First-principles data

1. 3C-silicon carbide (F-43m), Co_C, q = +1, Co relaxed into a vacancy–Co_i-like complex, phonon–electron scattering omitted, n_def = 1 × 10^20 cm^-3: HSE06 (partly with r2SCAN force constants) + T-matrix and Boltzmann transport (remark: the same calculation in r2SCAN missed its lab check on dopants that give free carriers; the defect's scattering is probably a little low; may not be converged in the phonon mesh; from a small supercell, whose images affect the defect strongly; rough, as a distortion around the defect is nearly unstable) lattice thermal conductivity at 300 K (with only the defect's force-constant change) 193 W/(m K)